- gas-phase ion-pair dissociation e⁻ + SnH₂(AsH₃) → SnH(AsH₃)⁺ + H⁻ + e⁻: ωB97M-V//ωB97X-D3(BJ) (remark: not checked against measurements) thermochemical threshold energy at 0 K 8.33 eV
- aqueous cleavage of the Ti-N bond of Ti(OOH)(OH)2-NHTi(OH)3 (a cluster model of titanium nitride in peroxide) by F⁻, 3 further explicit waters, etchant at 1 mol/L, a path on which the metal first binds the new group: LC-ωPBE-D3(BJ)/SMD//B3LYP-D4 (remark: this method missed its lab check; includes the metal's uptake of water; the metal may hold too few waters; forms with a further bridge, which can be much lower, were left out) Gibbs energy of the reactant complex relative to the separated reactants (25 °C) 16.7 kJ/mol, Gibbs energy of the first transition state relative to the separated reactants (Ti-F forms, 25 °C) 36.4 kJ/mol, Gibbs energy of the intermediate relative to the separated reactants (with the bond whole and a new group other than water on the metal, 25 °C) -20.2 kJ/mol, Gibbs energy of the second transition state relative to the separated reactants (Ti-N breaks, 25 °C) 14.1 kJ/mol, Gibbs energy of the product complex relative to the separated reactants (25 °C) -48.0 kJ/mol
- gas-phase ion-pair formation e⁻ + Co(MeCp)2 → Co(MeCp)⁺ + MeCp⁻ + e⁻: B2GP-PLYP-D3(BJ)//ωB97X-D3(BJ) (remark: not checked against measurements) thermochemical threshold energy at 0 K 9.03 eV
- TiO₂ glass, reaction Ti-O + H2 → Ti-H + H-O of one molecule with one Ti-O bond, at one 1.92 Å bond picked as typical, with the attacked Ti bonded to 6 O, and the leaving O to 3 Ti at angles of 102° and 160° to the bond: r2SCAN+rVV10 (remark: not checked against measurements; a learned potential made the glass; the search is unsure in glasses with a metal) energy of the molecule beside the bond before it reacts (relative to the free gas and the empty glass) 0.34 eV
- stack of MoSe2, WSe2 and WSe2 (bottom to top) in AbA BcB CaC stacking, sites lettered from the bottom, anions in capitals, strained to a common lattice: r2SCAN+rVV10 (remark: not checked against measurements) share of the conduction band minimum on layer 2 from the bottom 0.00 %, share of the conduction band minimum on layer 3 from the bottom 0.00 %
- OCH₃-functionalized α-cristobalite SiO₂(101) (4.9 groups/nm²), surface Si atom (bonded to 4 O; 2.8 Å below the surface's top heavy atom; one of 4 alike): r2SCAN on r2SCAN+rVV10 geometries Bader charge of Si (ground state) 3.23 e, Bader charge of Si (with the core hole, counting its charge) 3.50 e
- isolated Ru adatom on Ir(111) covered with 0.25 ML of S: transition-state theory on RPBE (remark: not checked against measurements; functionals disagree on its spin; the added element's arrangement is assumed; the prefactor is assumed, and may be tenfold off) rate per path of hopping in the easiest direction (25 °C) 650000 s⁻¹, rate per path of hopping in the easiest direction (100 °C) 2.1e+07 s⁻¹, rate per path of hopping in the easiest direction (250 °C) 1.1e+09 s⁻¹, rate per path of hopping in the easiest direction (400 °C) 1.1e+10 s⁻¹
- AlN (wurtzite), In content 25% of all cation sites, adjacent basal planes filled in turn by In, stress-free, Al36In12N48 cell, lowest unconstrained path found for polarization reversal in 48 formula units: HSE06 on r2SCAN+rVV10 geometries computed band gap (at the transition state) 2.5 eV
- IrAl(110)/w-AlN(0001)/IrAl(110) heterostructure under short-circuit boundary conditions, 8 cation planes thick, CsCl-type IrAl strained to fit the film, abrupt single-domain model, polarized from bottom to top, with one N moved from the film's outermost layer into the electrode at the top interface, one per 83 Å², neutral cell, planes counted from the interface that the polarization points away from: r2SCAN+rVV10 (remark: not checked against measurements; the electrode is strained by up to 5.8%) defect-induced band shift relative to the Fermi level in cation plane 1 0.03 eV, defect-induced band shift relative to the Fermi level in cation plane 2 -0.01 eV, defect-induced band shift relative to the Fermi level in cation plane 3 -0.04 eV, defect-induced band shift relative to the Fermi level in cation plane 4 -0.08 eV, defect-induced band shift relative to the Fermi level in cation plane 5 -0.11 eV, defect-induced band shift relative to the Fermi level in cation plane 6 -0.15 eV
- clean TiN(100), reaction [C4H9S]* + W(CO)6 → [C4H9S]W(CO)5* + CO at a full inhibitor layer of butanethiol (bound by BuSH → C4H9S* + ½ H2; 5.6 per nm²), less one molecule per cell,, 1.78 nm² cell, gas at 10 Pa: transition-state theory on optB88-vdW//r2SCAN+rVV10 (remark: not checked against measurements; a higher saddle may lie on the way; a structure isn't fully relaxed; an unconfirmed saddle; the reference layer relaxed to a lower form; with estimated vibrations) Arrhenius activation energy of the reaction from the adsorbed state (250 °C) 2.99 eV, log10 of the rate constant of the reaction from the adsorbed state in s⁻¹ (250 °C) -18.1
- interstitial B at the coincidence interface of C54 TiSi2(001) with Ta-terminated WC-type TaN(0001), one solute atom per 1.38 nm², matched at 7:19 surface cells, rotated by 4.2°, TaN strained by -1.2% and -1.8%, with a the shortest axis and c the longest: DFT (r2SCAN) (remark: not checked against measurements; an idealized interface, with no sites tried inside the TaN; the host has moments that may be an artifact; the conductor would break within itself first) free-surface segregation energy from an interstitial site in bulk TiSi2 (negative if bound) (solute on the TaN fracture surface) -0.57 eV
- the reaction TiI4* + H* → TiI3* + HI* on Si-terminated TiSi(210) (axes b < c < a): rev-vdW-DF2 (remark: this method missed its lab check; probably too high; no saddle, and the path may rise further) energy of the proposed path's top above the separately adsorbed reactants 2.04 eV
- gas-phase reaction HCl + Si(OH)3(Si(OH)3) → SiH(OH)3 + SiCl(OH)3, second reactant: a molecular model of an oxygen vacancy, which is an Si-Si bond; surface modeled: silica: PBE0-D3(BJ)//ωB97X-D3(BJ) (remark: not checked against measurements) reaction enthalpy at 298 K -112.5 kJ/mol
- baddeleyite-type HfO₂, Te-for-O substitution, on the O site with 3 Hf neighbours at a mean 2.08 Å, net spin 0 μB at charge 0 and 1 μB at charge -1: HISS (remark: such values missed their lab check) vertical photoionization energy (electron release from charge -1) 1.49 eV
- titanium silicide (Ti₅Si₃) (P6₃/mcm, #193), native Si interstitial: r2SCAN + transition-state theory with r2SCAN vibrations (remark: this method missed its lab check on diffusion in compounds; uses lower magnetic states in which it wasn't relaxed) log10 of the defect's own diffusion coefficient in cm²/s at 300 °C (along c) -22.4
- gas-phase protolysis Ru(EtCp)(dmpd) + CH3OH → Ru(CH3O)(EtCp) + Hdmpd, Hdmpd: 2,4-dimethyl-1,3-pentadiene, dmpd: 2,4-dimethylpentadienyl: ωB97X-D3(BJ) activation entropy at 298 K and 1 bar (from separated reactants, singlet path) -176.2 J/(mol K), zero-point contribution to the activation enthalpy (from separated reactants, singlet path) -8.8 kJ/mol
- Ru(101̄1) with adsorbed cyclo-C(CHC)CHCHCHCHCH: r2SCAN+rVV10//rev-vdW-DF2 (remark: the same calculation in rev-vdW-DF2 missed its lab check) formation energy (against CH4(g) and H2(g)) 6.36 eV
- a-InGaZnO (In:Ga:Zn = 3:1:2) with one O atom replaced by F, at an O site originally bonded to Ga at 1.95 Å, In at 2.08 Å, In at 2.19 Å, In at 2.27 Å, Fermi level at the conduction band minimum, against ½F2 and ½O2: DFT (r2SCAN) (remark: a learned potential made the glass; not checked against measurements; one site in one model) formation energy (charge +1) -0.81 eV
- gas-phase reaction PMe3 + NH3 → PMe2(NH2) + CH4: ωB97M(2)//PBE0-D3(BJ) (remark: not checked against measurements; the barrier from the reactants' complex may be much higher) activation enthalpy at 298 K (one step, from separated reactants) 290.0 kJ/mol
- gaseous AlH3(OMe2)⁻, doublet, in loosely held pieces, anion of: (dimethyl ether)trihydridoaluminium: ωB97X-D3(BJ) (remark: the ion is at best metastable) shortest Al-H distance 1.635 Å, Al-O distance 4.744 Å
- a free-standing (001) film of 6 cation layers cut from monoclinic (P21/c) ZrO2, with 1 × (O added as a peroxide) on each face per 27 Å² cell: r2SCAN+rVV10 (remark: not checked against measurements) spacing between cation layers 1 and 2 (counted from the surface, mean of both faces) 2.639 Å, spacing between cation layers 2 and 3 (counted from the surface, mean of both faces) 2.649 Å, spacing between cation layers 3 and 4 (counted from the surface, mean of both faces) 2.644 Å
- aqueous cleavage of the B-O bond of [B(OH)3-OSiH3]⁻ (a cluster model of borosilicate glass) by H3PO4, 3 further explicit waters, etchant at 1 mol/L, dissociative path: ωB97M-V/SMD//B3LYP-D4 (remark: this method missed its lab check) Gibbs energy barrier at 25 °C (largest rise from the reactants or any minimum reached first) 35.8 kJ/mol, log10 of the Eyring rate per bond in s⁻¹ (25 °C, 1 mol/L of etchant) 6.5
- gas-phase negative ion formation via e⁻ + CrOF₄ → CrF₄ + O⁻: PBE0-D3(BJ)//ωB97X-D3(BJ) (remark: not checked against measurements; the double hybrid and the other functionals disagree) thermochemical threshold energy at 0 K -0.05 eV
- amorphous InGaZnO₄ generated with a cooling rate of 270 K/ps, Zn atom (neighbours O at 1.86, 2.02, 2.11 and 2.18 Å; H at 1.68 Å; nearest metal Zn at 2.71 Å; 1.68 Å from the defect) at interstitial H (charge 0; as H on metal; nearest metals Zn at 1.7 Å, Zn at 1.7 Å, Zn at 2.6 Å, Zn at 2.7 Å and Zn at 3.0 Å): HSE06 on r2SCAN geometries (remark: a learned potential made the glass; this form is never the stable one in HSE06) net s spin on the atom (in its PAW sphere) -0.003 electrons, net p spin on the atom (in its PAW sphere) -0.005 electrons, net d spin on the atom (in its PAW sphere) 0.072 electrons